Calculated properties

compound & functional & remark & fragmentation energy at 0 K [eV] \\
\hline
gas-phase dissociation In(NH2)(NHtBu)2⁻ → In(NH2)(NHtBu)⁻ + NHtBu & ωB97M-V//ωB97X-D3(BJ) & not checked against measurements & 1.56 \\
gas-phase dissociation TeMe(OSiMe3)⁻ → Te(OSiMe3) + CH3⁻ & ωB97M-V//ωB97X-D3(BJ) & not checked against measurements & 3.03 \\
gas-phase dissociation MoCl(NMe2)⁺ → MoCl + NMe2⁺ (rearranged) & ωB97M-V//ωB97X-D3(BJ) & not checked against measurements & 1.77 \\
the gas-phase dissociation Nb(NMe2)3⁺ → Nb(NMe2)2 + NMe2⁺ (rearranged) & ωB97M-V//ωB97X-D3(BJ) & not checked against measurements & 4.03 \\
gas-phase dissociation VCl3(NEt2)⁺ → VCl3 + NEt2⁺ (rearranged) & ωB97M-V//ωB97X-D3(BJ) & not checked against measurements; the double hybrid and the other functionals disagree; the ion is at best metastable & -0.77 \\
the gas-phase dissociation Nb(NMe2)5⁺ → Nb(NMe2)4 + NMe2⁺ (rearranged) & ωB97M-V//ωB97X-D3(BJ) & not checked against measurements & 1.67 \\
gas-phase dissociation PH(NEtMe)2⁺ → PH(NEtMe) + NEtMe⁺ (rearranged) & ωB97M-V//ωB97X-D3(BJ) & not checked against measurements & 0.81 \\
gas-phase dissociation LaCl3(NMe3)⁺ (in loosely held pieces) → LaCl2(NMe3)⁺ + Cl & ωB97M-V//ωB97X-D3(BJ) & not checked against measurements & 2.09 \\